N_O in Zn₄V₂O₉ in P2₁, #4 (site 2a at 0.01 0.18 0.08, in the growth that favours it most) was studied in r2SCAN with HSE06 band edges, where its formation energy (E_F = E_g/2) equals 2.67 eV.
Within r2SCAN with HSE06 band edges, Caᵢ in Ca₂GeO₄ in Pnma, #62 (in the growth that favours it most) (remark: further charges may be stable) is found to have a formation energy (E_F = E_g/2) of 1.09 eV.